DFT results

crystal & case & method & remark & result \\
\hline
AlH(CH$_3$) adsorbed on Al/Ni-terminated NiAl(110) precovered with 1.2 iPr-amd per nm² & 1.64 nm² cell, iPr-amd: N,N'-diisopropylacetamidinate & rev-vdW-DF2 & - & shortest bond from adsorbate Al to surface Ni 2.34 Å; shortest bond from adsorbate Al to surface Al 2.80 Å; shortest bond from adsorbate H to surface Ni 1.55 Å; Al-C bond length within the adsorbate 1.97 Å; C-H bond length within the adsorbate 1.10 Å; Al-H bond length within the adsorbate 1.88 Å \\
AlH(dmap) adsorbed on Ni(111) & dmap: 1-dimethylamino-2-propoxide & rev-vdW-DF2 & some starts fell apart, so it may be short-lived & shortest bond from adsorbate Al to surface Ni 2.32 Å; shortest bond from adsorbate O to surface Ni 1.98 Å; longest C-C bond length within the adsorbate 1.53 Å; C-O bond length within the adsorbate 1.44 Å; Al-N bond length within the adsorbate 2.14 Å; longest C-N bond length within the adsorbate 1.50 Å \\